Calculated properties

| formula | space group | case | method | remark | electron band mass [m₀] |
|---|---|---|---|---|---|
| C₂H₈ClNOGe | P-1 | at a pressure of 4.5 GPa | rVV10 | - | 1.24 |
| Si₂H₄O₂SSe | Pc | at a pressure of 3 GPa | GLLB-SC | doubtful: the k-points may have missed a band edge, or a crossing of bands | 1.11 |